* Mg3ZnO4 (Pm-3m), Cu substituting for Zn, 1 in 4: mBJ (remark: doubtful) total spin moment m$_s$ of the cell 1 Bohr magnetons, highest spin magnetic moment among all atomic sites 0.705 Bohr magnetons
* C15 Zn$_2$Hf (Fd-3m), neutral $\mathrm{Hf_{Zn}}$ defect, 24-atom cell, Zn-rich: PBEsol defect formation energy 1.39 eV
* lead(II) selenite, atomically thin sheet: PBE conduction-band effective mass 0.94 m₀
* alpha-SnO (P4/nmm), sheet, 4 layers: PBEsol+D3(BJ) theoretical minimum vertical band gap 1.604 eV; vs experiment: bulk SnO (P4/nmm): smallest direct gap 2.5 eV